Computed values

Within r2SCAN meta-GGA, CaMg3Au4 (P4/mmm, no. 123) is found to have a unit cell dimension a of 4.728 Å, a unit-cell parameter c of 6.835 Å, a ρ of 9.792 g/cm³ and a mean distance to the closest neighbouring atom of 2.874 Å. LaHg3Al (I4mm, no. 107) (-0.5% equibiaxial strain in (001)) was studied in r2SCAN meta-GGA, where its unit cell dimension a equals 4.609 Å, its unit-cell parameter c equals 11.31 Å, its ρ equals 10.61 g/cm³, its mean distance to the closest neighbouring atom equals 2.773 Å, its shortest La–neighbor distance in the first coordination shell equals 3.465 Å and its longest center-to-vertex distance in the La coordination polyhedron equals 3.747 Å. MgZrRhAl (F-43m) was studied in r2SCAN meta-GGA, where its unit cell dimension a equals 6.428 Å, its ρ equals 6.137 g/cm³ and its mean distance to the closest neighbouring atom equals 2.783 Å. BaMgO2 (P4/nmm, no. 129) was studied in HSE06 hybrid DFT, where its unit cell dimension a equals 3.927 Å, its unit-cell parameter c equals 7.788 Å, its ρ equals 5.354 g/cm³ and its mean distance to the closest neighbouring atom equals 2.185 Å.